DFT results

K<sub>2</sub>TlMnCl<sub>8</sub> (P-1) by r2SCAN+U+rVV10 → heat of formation -1.46 eV per atom
Sr<sub>2</sub>CuPtO<sub>6</sub> (I4/m) by r2SCAN → heat of formation -1.63 eV per atom
Ca<sub>3</sub>Cu<sub>3</sub>Zn (C2/m) by r2SCAN → heat of formation -0.15 eV per atom
Mn<sub>2</sub>FeRu (P4mm) by r2SCAN → heat of formation -0.02 eV per atom
C<sub>5</sub>H<sub>13</sub>NO (P2<sub>1</sub>/c) by r2SCAN+rVV10 → heat of formation -0.30 eV per atom
AuCr<sub>4</sub>Se<sub>8</sub> (F-43m) by r2SCAN → heat of formation -0.62 eV per atom
Ra2UAmO6 (C2/m) by r2SCAN+U → heat of formation -3.35 eV per atom
C<sub>24</sub>H<sub>18</sub>CuN<sub>2</sub>O<sub>8</sub> (P-1) by r2SCAN+rVV10 → heat of formation -0.29 eV per atom
SrIr<sub>6</sub>SiAs<sub>3</sub> (P-6m2) by r2SCAN → heat of formation -0.50 eV per atom
Pd<sub>4</sub>Pt<sub>3</sub>Zn (C2/m) by r2SCAN → heat of formation -0.18 eV per atom
NaAg<sub>2</sub>OsCl<sub>8</sub> (P2/m) by r2SCAN+rVV10 → heat of formation -0.90 eV per atom
ZrTiO<sub>4</sub> (zirconium titanate) (P1) by r2SCAN → heat of formation -3.51 eV per atom [lab value: ZrTiO4 (Pbcn): formation enthalpy = -2024.1 kJ/mol (298 K)]
RbAgZn<sub>2</sub>Cl<sub>6</sub> (C2/c) by r2SCAN+rVV10 → heat of formation -1.43 eV per atom
Fe<sub>2</sub>RhAl<sub>3</sub> (P4/mmm) by r2SCAN → heat of formation -0.51 eV per atom
EuB<sub>2</sub>H<sub>6</sub> (C2/m) by r2SCAN → heat of formation -0.42 eV per atom
HoRuSi (Pnma) by r2SCAN → heat of formation -0.91 eV per atom
Ba<sub>2</sub>Mg<sub>2</sub>As<sub>2</sub>O (P6<sub>3</sub>/mmc) by r2SCAN+rVV10 → heat of formation -1.71 eV per atom
Os<sub>2</sub>Si<sub>3</sub> (osmium sesquisilicide) (Pbcn) by r2SCAN → heat of formation -0.45 eV per atom [lab value: formation enthalpy = -49.5 kcal/mol (298 K)]
MnTi<sub>4</sub>Te<sub>8</sub> (C2/m) by r2SCAN+rVV10 → heat of formation -0.81 eV per atom
K<sub>2</sub>PbCu(NO<sub>2</sub>)<sub>6</sub> (potassium lead hexanitrocuprate(II)) (Fmmm) by r2SCAN → heat of formation -0.64 eV per atom
KCrBr2F (P4/mmm) by r2SCAN+U+rVV10 → heat of formation -1.89 eV per atom
Ba<sub>3</sub>NiO<sub>5</sub> (I4/mcm) by r2SCAN+U → heat of formation -2.23 eV per atom
Ta<sub>6</sub>RhSb (Pm-3) by r2SCAN → heat of formation -0.17 eV per atom
LaAg<sub>4</sub>Au (F-43m) by r2SCAN → heat of formation -0.28 eV per atom